Computed values

r²SCAN run on SrPdAl₉ (No. 194) finished: dNN(Pd–Al) = 2.57 Å, dNN(Sr–Al) = 3.39 Å